First-principles data

## Pd$_2$PtNiS$_8$ (C2/m, no. 12)
r²SCAN+D3(BJ) results
alloy formation enthalpy from the R$\bar{3}$m parent compounds Pt$_3$NiS$_8$ and Pd$_3$NiS$_8$: -0.239 meV atom⁻¹